First-principles data

r²SCAN ΔSCF on r²SCAN+rVV10 geometries gives a C atom (bonded to 3 H and C; C-C 1.51 Å) of intact adsorbed AlMe2(OiPr) on amorphous SiO<sub>2</sub> with 4.1 Si-CH<sub>3</sub> groups/nm² (coverage 0.69 per nm²) (remark: its lab check passed, but had no case like this; one small patch, and a learned potential made the glass) a C 1s BE (vs. E<sub>vac</sub> of the adsorbate-free surface, one-point calibration to experiment) of 290.18 eV.